Computed values

HISS run on CoPd in P3m1, Ir substituting for Co (site 3 of 3), 16.7% Ir (remark: doubtful: the cells may be in different spin or electronic states, so their differences needn't come from the stated change) finished: DOS near E_F (about ±0.4 eV) = 0.388 states/eV per atom, spin polarisation in the vicinity of the Fermi level = -46.57 %, net spin magnetization integrated over the cell = 13.17 μ_B, highest spin moment of any atom = 2.360 μ_B